Computed values

Crystal, Theory, Remark, Energy barrier for the surface reaction from the adsorbed initial state [eV]
"loss of one I atom from adsorbed Al(CH3)3I to the surface, forming Al(CH3)3* and I*, on Al-terminated Al3Ta(110)", r2SCAN+rVV10//rev-vdW-DF2, "the same calculation in rev-vdW-DF2 missed its lab check; only an estimate, as no saddle converged", 0.26